We ran one-shot HSE06 on r²SCAN+rVV10 orbitals and geometries on a freestanding (101)-oriented tetragonal Hf0.5Zr0.5O2 (P42/nmc) thin film with a thickness of 6 cation layers ((hkl) relative to a 3.6 Å × 3.6 Å × 5.2 Å cell, planes alternately Hf and Zr, adsorbate-free, 1 Zn on Hf sites with 1 V_O per 45 Å² cell, dopants in the first cation layer) (remark: not checked against measurements; the doped film is only metastable) and found that its ΔE_sol for host + wurtzite ZnO → doped host + monoclinic HfO2 is 0.226 eV per Zn.